Calculated properties

[r2SCAN] cubic V (vanadium) (space group Im-3m), interstitial chlorine, most stable site, Cl next to 6 V (remark: run without spin, though r2SCAN would give the crystal moments): lowest of the three local vibrational mode energies of Cl (host atoms fixed) = 45 meV, Cl vibrational energy ħω (middle of three modes, frozen host lattice) = 45 meV, energy of the highest of the three local vibrational modes of Cl in a frozen host lattice = 59 meV